## FePd3Cu3Al (space group P-4m2)
PET-OMat-S (machine-learned potential) results
remark: without LO-TO splitting
maximum zone-center phonon frequency (no LO-TO splitting): 280 cm^-1

## intermetallic Co3Ag3In2Bi2 (space group Pmm2, orthorhombic)
r²SCAN results
remark: doubtful: it includes the strain energy of another functional's geometry
ΔH_f: 0.3 eV/atom

## tantalum vanadium nitride Ta2VN3 (space group R32, rhombohedral)
PBEsol results
remark: doubtful
DOS near E_F (about ±0.2 eV): 0.062 states/eV per atom

## intermetallic MnFePtNi9 (space group P4mm, tetragonal), (110) in-plane biaxial strain of -2%
PBE results
lattice parameter a: 3.585 Å
lattice parameter c: 10.56 Å
volumetric mass density: 10.21 g/cm3
average nearest-neighbor distance ⟨d_NN⟩: 2.477 Å
shortest center-to-vertex distance in the Fe coordination polyhedron: 2.463 Å
distance from Fe to its farthest first-shell neighbor: 2.580 Å